Computed values

Crystal & Space group & Method & Result \\
\hline
trigonal Al3 Ga2 In1 Sb6 & P3m1, #156 & PET-MAD-S 1.6+D3(BJ) (machine-learned potential) & shear modulus (Hill average) 25.36 GPa; Young's modulus (Hill average) 65.09 GPa; elastic constant C11 88.65 GPa; elastic constant C12 33.20 GPa; elastic constant C13 27.39 GPa; elastic constant C33 97.14 GPa \\
orthorhombic F2 K3 Rb3 Te2 & Fmmm, #69 & PET-MAD-S 1.6 (machine-learned potential) & shear modulus (Hill average) 13.35 GPa; Young's modulus (Hill average) 33.33 GPa; highest zone-centre vibration of the computed cell 237.1 cm⁻¹; energy of mixing from Rb3TeF and K3TeF in the Pm-3m structure 9.161 meV/atom; Poisson's ratio (Hill average) 0.248; longitudinal speed of sound in a polycrystal 3.346 km/s \\
orthorhombic Au1 Cl1 Cs2 & Cmcm, #63 & DFT-LDA & shear modulus (Hill average) 8.84 GPa; Young's modulus (Hill average) 23.16 GPa; Poisson's ratio (Hill average) 0.310; longitudinal speed of sound in a polycrystal 2.384 km/s; transverse speed of sound in a polycrystal 1.250 km/s \\
monoclinic Ca1 Pb1 Sn2 Te4 & P2/m, #10 & PET-OMAD-S (machine-learned potential) & shear modulus (Hill average) 22.08 GPa; Young's modulus (Hill average) 56.03 GPa; Poisson's ratio (Hill average) 0.269; longitudinal speed of sound in a polycrystal 3.293 km/s; transverse speed of sound in a polycrystal 1.851 km/s; elastic Debye temperature 193.0 K \\
Rb2Cd2OSe2 & C2/m & SevenNet-l3i5 (machine-learned potential) & shear modulus (Hill average) 9.95 GPa; Young's modulus (Hill average) 25.62 GPa; Poisson's ratio (Hill average) 0.287; longitudinal speed of sound in a polycrystal 2.662 km/s; transverse speed of sound in a polycrystal 1.455 km/s; elastic Debye temperature 157.7 K \\
trigonal Cu2 Ga2 Sc1 Y1 & P-3m1, #164 & PET-OMAD-S (machine-learned potential) & shear modulus (Hill average) 49.06 GPa; Young's modulus (Hill average) 123.9 GPa; elastic constant C11 184.0 GPa; elastic constant C12 61.35 GPa; elastic constant C13 48.89 GPa; elastic constant C33 117.3 GPa \\
monoclinic Bi1 Cs1 S1 Se1 & Cm, #8 & PET-OMAD-S (machine-learned potential) & shear modulus (Hill average) 17.47 GPa; Young's modulus (Hill average) 44.85 GPa; highest zone-centre vibration of the computed cell 213.3 cm⁻¹; energy of mixing from CsBiSe2 and CsBiS2 in the R3m structure 5.420 meV/atom; Poisson's ratio (Hill average) 0.284; longitudinal speed of sound in a polycrystal 3.108 km/s \\
LaCdSi & P63/mmc & PET-OMat-S (machine-learned potential) & shear modulus (Hill average) 35.50 GPa; Young's modulus (Hill average) 89.10 GPa; elastic constant C11 120.7 GPa; elastic constant C12 31.94 GPa; elastic constant C13 49.55 GPa; elastic constant C33 62.59 GPa \\
monoclinic Ge3 N8 Si2 Sn1 & Pm, #6 & PET-OMAD-S+D3(BJ) (machine-learned potential) & shear modulus (Hill average) 69.79 GPa; Young's modulus (Hill average) 182.0 GPa; highest zone-centre vibration of the computed cell 983.6 cm⁻¹; energy of mixing from SnSi5N8 and SnGe5N8 in the Pm structure -1.074 meV/atom; Poisson's ratio (Hill average) 0.304; Vickers hardness (empirical estimate) 10.54 GPa \\
tetragonal Cd1 Pb4 Te5 & I4/m, #87 & GFN1-xTB (tight binding) & shear modulus (Hill average) 32.09 GPa; Young's modulus (Hill average) 84.18 GPa; elastic constant C11 158.3 GPa; elastic constant C12 28.56 GPa; elastic constant C13 15.77 GPa; elastic constant C33 242.8 GPa \\
triclinic Br3 Cl4 I1 N4 & P-1, #2 & PET-OMat-S+D3(BJ) (machine-learned potential) & shear modulus (Hill average) 3.04 GPa; Young's modulus (Hill average) 7.75 GPa; highest zone-centre vibration of the computed cell 2427 cm⁻¹; energy of mixing from NBrCl and NICl in the P-1 structure 0.688 meV/atom; Poisson's ratio (Hill average) 0.276 \\
tetragonal Au1 Ti3 Zn2 & P4mm, #99 & PET-OMat-S (machine-learned potential) & shear modulus (Hill average) 38.34 GPa; Young's modulus (Hill average) 103.6 GPa; elastic constant C11 127.5 GPa; elastic constant C12 112.8 GPa; elastic constant C13 105.1 GPa; elastic constant C33 141.2 GPa \\
rhombohedral Cd1 Hg1 Te7 Zn5 & R3m, #160 & Stillinger-Weber (force field) & shear modulus (Hill average) 19.44 GPa; Young's modulus (Hill average) 51.59 GPa; elastic constant C11 82.06 GPa; elastic constant C12 38.09 GPa; elastic constant C13 33.22 GPa; elastic constant C33 75.01 GPa \\
hexagonal Au1 Ca2 P2 Pt1 & P-6m2, #187 & SevenNet-0 (machine-learned potential) & shear modulus (Hill average) 16.06 GPa; Young's modulus (Hill average) 44.96 GPa; elastic constant C11 135.4 GPa; elastic constant C12 110.6 GPa; elastic constant C13 46.52 GPa; elastic constant C33 72.83 GPa \\
tetragonal In2 Li1 S2 Sb1 & I-4m2, #119 & GGA-PBEsol & shear modulus (Hill average) 16.80 GPa; Young's modulus (Hill average) 43.88 GPa; elastic constant C11 79.14 GPa; elastic constant C12 25.80 GPa; elastic constant C13 31.82 GPa; elastic constant C33 34.36 GPa \\
rhombohedral Ge1 Pb3 S4 & R-3m, #166 & PET-MAD-S 1.6 (machine-learned potential) & shear modulus (Hill average) 29.81 GPa; Young's modulus (Hill average) 76.42 GPa; elastic constant C11 94.32 GPa; elastic constant C12 32.20 GPa; elastic constant C13 46.37 GPa; elastic constant C33 86.75 GPa \\
monoclinic Ag2 S3 Sc2 Se1 & C2, #5 & PET-MAD-S 1.6 (machine-learned potential) & shear modulus (Hill average) 6.18 GPa; Young's modulus (Hill average) 17.85 GPa; Poisson's ratio (Hill average) 0.445; longitudinal speed of sound in a polycrystal 3.947 km/s; transverse speed of sound in a polycrystal 1.244 km/s; elastic Debye temperature 144.2 K \\
cubic Ag1 Ga1 Mg1 Rh1 & F-43m, #216 & PET-OMAD-S (machine-learned potential) & shear modulus (Hill average) 22.37 GPa; Young's modulus (Hill average) 63.25 GPa; elastic constant C11 124.2 GPa; elastic constant C12 120.8 GPa; elastic constant C44 66.52 GPa; Poisson's ratio (Hill average) 0.413 \\
CdZn3O4 & P-43m & GGA-PBEsol & shear modulus (Hill average) 31.20 GPa; Young's modulus (Hill average) 86.83 GPa; elastic constant C11 154.8 GPa; elastic constant C12 122.9 GPa; elastic constant C44 48.83 GPa \\
orthorhombic Ni5 Ti1 & Cmmm, #65 & MEAM (force field) & shear modulus (Hill average) 92.09 GPa; Young's modulus (Hill average) 232.7 GPa; Poisson's ratio (Hill average) 0.264; longitudinal speed of sound in a polycrystal 5.947 km/s; transverse speed of sound in a polycrystal 3.370 km/s; elastic Debye temperature 492.1 K \\
trigonal Ba1 Be2 P2 & P-3m1, #164 & PET-OMat-S (machine-learned potential) & shear modulus (Hill average) 44.81 GPa; Young's modulus (Hill average) 109.1 GPa; elastic constant C11 120.5 GPa; elastic constant C12 16.90 GPa; elastic constant C13 37.37 GPa; elastic constant C33 170.1 GPa \\
cubic Cs3 F1 O4 S1 & P-43m, #215 & SevenNet-l3i5 (machine-learned potential) & shear modulus (Hill average) 11.50 GPa; Young's modulus (Hill average) 29.69 GPa; elastic constant C11 37.91 GPa; elastic constant C12 16.54 GPa; elastic constant C44 12.07 GPa; Poisson's ratio (Hill average) 0.291 \\
cubic Ag1 Mg1 Ni1 Sc1 & F-43m, #216 & PET-OMat-S (machine-learned potential) & shear modulus (Hill average) 26.70 GPa; Young's modulus (Hill average) 72.50 GPa; elastic constant C11 106.2 GPa; elastic constant C12 74.03 GPa; elastic constant C44 37.49 GPa; Poisson's ratio (Hill average) 0.357 \\
rhombohedral Cl6 K3 Sc1 & R-3, #148 & MACE-MPA-0 (machine-learned potential) & shear modulus (Hill average) 6.67 GPa; Young's modulus (Hill average) 17.54 GPa; elastic constant C11 28.23 GPa; elastic constant C12 13.82 GPa; elastic constant C13 9.57 GPa; elastic constant C33 21.62 GPa \\